Calculated properties

formula	system	method	remark	log10 of the rate constant of the reaction from the adsorbed state in s⁻¹ (250 °C)
amorphous Si3N4 with F and NH surface densities of 4.3 and 4.3 nm⁻², respectively	reaction F* + Hf(NMe2)4 → NMe2* + HfF(NMe2)3 (Hf(NMe2)4 = tetrakis(dimethylamido)hafnium), 1.16 nm² periodic slab, gas held at 10 Pa	transition-state theory on ωB97M-V//r2SCAN+rVV10	r2SCAN+rVV10 missed its lab check on sticking probabilities; its edge-sharing tetrahedra may be unusually reactive; one patch of a glass that a learned potential made; the slab has a lower form; with estimated vibrations	3.9
methyl-terminated amorphous SiO2 with residual OH (2.8 Si-CH3 and 1.4 OH per nm²), a model of SiOCH	reaction [C2H3O2]* + Ru(EtCp)2 → EtCp* + [C2H3O2]Ru(EtCp) (Ru(EtCp)2 = bis(ethylcyclopentadienyl)ruthenium) at a full inhibitor layer of acetic acid (bound by AcOH + OH* → C2H3O2* + H2O; 0.7 per nm²), 1.45 nm² periodic slab, gas held at 10 Pa	transition-state theory on optB88-vdW//r2SCAN+rVV10	not checked against measurements; a higher saddle may lie on the way; from a constrained structure, not a true saddle; one patch of a glass that a learned potential made; the slab may have a lower form; with estimated vibrations	-15.0
amorphous HfO2 surface bearing 6.7 OH groups per nm²	reaction O-H* + Hf(MeCp)2Me(OMe) → O-Hf(MeCp)2(OMe)* + CH4 (Hf(MeCp)2Me(OMe) = methoxo(methyl)bis(methylcyclopentadienyl)hafnium) at a full inhibitor layer of bis(dimethylamino)dimethylsilane (bound by SiMe2(NMe2)2 + H* → SiC4H12N* + C2H7N; 1.7 per nm²), less one molecule per cell,, 1.19 nm² periodic slab, gas held at 10 Pa	transition-state theory on ωB97M-V//r2SCAN+rVV10	not checked against measurements; a spectator ligand has slipped on or left its metal; one patch of a glass that a learned potential made; with estimated vibrations	-7.6
Ru (0001), bare	reaction Hf(NEtMe)4 → Hf(NEtMe)3* + NEtMe* (Hf(NEtMe)4 = tetrakis(ethylmethylamido)hafnium) at a full inhibitor layer of (dimethylamino)trimethylsilane (bound by SiMe3(NMe2) → SiC5H14N* + ½ H2; 1.9 per nm²), 1.57 nm² periodic slab, gas held at 10 Pa	transition-state theory on optB88-vdW//r2SCAN+rVV10	not checked against measurements; from a constrained structure, not a true saddle; the inhibitors move aside, over an unknown barrier; with estimated vibrations	-11.8
W (110), bare	reaction [C4H10N]* + HfCp(NMe2)3 → NMe2* + [C4H10N]Hf(C5H5)(NMe2)2 (HfCp(NMe2)3 = (cyclopentadienyl)tris(dimethylamido)hafnium) at a full inhibitor layer of butylamine (bound by BuNH2 → C4H10N* + ½ H2; 6.1 per nm²), less one molecule per cell,, 1.48 nm² periodic slab, gas held at 10 Pa	transition-state theory on rev-vdW-DF2//r2SCAN+rVV10	not checked against measurements; from a constrained structure, not a true saddle; with estimated vibrations	-70.1